{"compound": "4H-ZnS", "system": "point defect Znᵢ", "method": "r2SCAN with HSE06 band edges", "remark": "further charges may be stable", "(2+/+) level relative to the valence band maximum [eV]": 2.26, "(2+/+) level's depth below the conduction band minimum [eV]": 1.15, "(+/0) level relative to the valence band maximum [eV]": 2.39, "(+/0) level's depth below the conduction band minimum [eV]": 1.02}
{"compound": "orthorhombic Sc₂RhB₆", "space_group": "Pbam, orthorhombic", "system": "(100) slab, terminated by ScB over B", "method": "r2SCAN meta-GGA", "workfunction [eV]": 3.77}
{"compound": "triclinic KZn(HPO₄)(H₂PO₄)·H₂O", "space_group": "P1̄, triclinic", "system": "(001) slab, terminated by H over H₂O₂", "method": "r2SCAN meta-GGA", "vertical relaxation of surface hydrogen (negative towards the centre of the slab) [angstrom]": -1.07}
{"compound": "triclinic Ca₂ZrTiSi₂O₁₀", "space_group": "P1̄, triclinic", "system": "point defect Li(Ca)", "method": "r2SCAN with HSE06 band edges", "remark": "further charges may be stable", "(2+/+) level relative to the valence band maximum [eV]": 0.76, "(2+/+) level's depth below the conduction band minimum [eV]": 4.25, "(+/0) level relative to the valence band maximum [eV]": 0.96, "(+/0) level's depth below the conduction band minimum [eV]": 4.06, "(0/-) level relative to the valence band maximum [eV]": 1.11, "(0/-) level's depth below the conduction band minimum [eV]": 3.91}
{"compound": "θ-Al2O3", "space_group": "C2/m", "system": "F on O's site next to F on O's site", "method": "r2SCAN meta-GGA", "(2+/0) level relative to the valence band maximum [eV]": 4.50, "(0/-) level relative to the valence band maximum [eV]": 5.29, "(-/2-) level relative to the valence band maximum [eV]": 5.72}
{"compound": "Zn3Se2S", "space_group": "Cc", "system": "Zn vacancy, site 4a at 0.02 0.42 0.01", "method": "r2SCAN with HSE06 band edges", "number of unpaired electrons in the +2 charge state": 0.00, "number of unpaired electrons in the -1 charge state": 1, "number of unpaired electrons in the -2 charge state": 0.00}
{"compound": "Ti3P-type La3Ge", "space_group": "P42/n", "system": "(001) surface, ending in La over Ge (out of LaGe) and 2 La", "method": "r2SCAN meta-GGA", "workfunction [eV]": 2.90}
{"compound": "β-NaGaO₂", "system": "point defect Vac(Na)", "method": "HSE06 hybrid DFT", "(0/-) level relative to the valence band maximum [eV]": 0.98, "(0/-) level's depth below the conduction band minimum [eV]": 3.67}
{"compound": "β-Zn₂P₂O₇", "space_group": "C2/m, monoclinic", "system": "(110) slab, terminated by 2 O over Zn", "method": "r2SCAN meta-GGA", "energy separation of unfilled surface states below the conduction-band bottom [eV]": 0.25, "azimuthally averaged tensile surface stress [N/m]": 2.2}
{"compound": "orthorhombic CsLa₂CuSe₄", "space_group": "Cmcm, orthorhombic", "system": "(100) slab, terminated by CsLa₂CuSe₄ over CsLa₂CuSe₄", "method": "r2SCAN+rVV10", "surface energy [J m-2]": 0.75}
{"compound": "Bi2O2(SO4)", "space_group": "C2/c", "system": "Zr on Bi's site", "method": "HSE06 hybrid DFT", "(+/-) level relative to the valence band maximum [eV]": 3.38, "(+/-) level's depth below the conduction band minimum [eV]": 0.66}
{"compound": "tetragonal CdZn₃Se₄", "space_group": "P4̄m2, tetragonal", "system": "point defect Zn(Cd), in the growth that favours it most", "method": "r2SCAN+rVV10 with HSE06 band edges", "charge-state 0 formation energy (EF at the VB maximum) [eV]": -0.02}
{"compound": "hexagonal TaZn₂", "space_group": "P6₃/mmc, hexagonal", "system": "(112̄0) slab, terminated by Zn over Ta₂Zn₂", "method": "r2SCAN meta-GGA", "vertical relaxation of surface zinc (negative towards the centre of the slab) [angstrom]": 0.00}
{"compound": "9R perovskite BaSiO₃", "system": "point defect Vac(Ba), site 6c at 0 0 0.21", "method": "r2SCAN with HSE06 band edges", "number of unpaired electrons in the -1 charge state": 1, "number of unpaired electrons in the -2 charge state": 0.00}
{"compound": "CaMg2As2", "space_group": "P-3m1", "system": "interstitial H", "method": "r2SCAN with HSE06 band edges", "(+/-) level relative to the valence band maximum [eV]": 0.93, "(+/-) level's depth below the conduction band minimum [eV]": 0.98}
{"compound": "β-Li₂TiO₃", "system": "(001) slab, terminated by a half layer of Li over 3 O", "method": "r2SCAN meta-GGA", "surface energy [J m-2]": 1.05}
{"compound": "K2GeAs2", "space_group": "Ibam", "system": "(010) surface, ending in K over As, from the bulk band edges", "method": "r2SCAN+rVV10", "electron affinity [eV]": 1.91}
{"compound": "SrCoGa4", "space_group": "Pmma", "system": "(100) surface, ending in Ga over Ga and SrCoGa and, on the other side, ending in Ga over SrCoGa", "method": "r2SCAN meta-GGA", "mean surface energy γ [J m-2]": 1.20, "mean tensile surface stress τ (in-plane average) [N/m]": -0.5}
{"compound": "cubic Na₃SbO₃", "space_group": "I4̄3m, cubic", "system": "(100) slab, terminated by Na over 2 Na", "method": "r2SCAN meta-GGA", "energy separation of unfilled surface states below the conduction-band bottom [eV]": 0.22, "azimuthally averaged tensile surface stress [N/m]": 0.4}
{"compound": "orthorhombic NdAuAl", "space_group": "Pnma, orthorhombic", "system": "(101) slab, terminated by Nd over NdAu", "method": "r2SCAN meta-GGA", "vertical relaxation of surface neodymium (negative towards the centre of the slab) [angstrom]": -0.10}
{"compound": "ZrCr2", "space_group": "I41/amd", "system": "(001) surface, ending in half a plane of Cr over Zr", "method": "r2SCAN meta-GGA", "workfunction [eV]": 3.63}
{"compound": "tetragonal In₂AsP", "space_group": "P4̄m2, tetragonal", "system": "point defect Vac(In)", "method": "r2SCAN+rVV10 with HSE06 band edges", "remark": "further charges may be stable", "(+/3-) level relative to the valence band maximum [eV]": 0.80, "(+/3-) level's depth below the conduction band minimum [eV]": 0.09}
{"compound": "orthorhombic Cu₃Sn", "space_group": "Cmcm, orthorhombic", "system": "(110) slab, terminated by Sn over Cu and Cu", "method": "r2SCAN meta-GGA", "workfunction [eV]": 4.50}
{"compound": "monoclinic Cu₂SiTe₃", "space_group": "Cc, monoclinic", "system": "point defect Hᵢ, in the growth that favours it most", "method": "r2SCAN+rVV10 with HSE06 band edges", "charge-state +1 formation energy (EF at the VB maximum) [eV]": 1.65, "charge-state 0 formation energy (EF at the VB maximum) [eV]": 1.39, "charge-state -1 formation energy (EF at the VB maximum) [eV]": 1.41}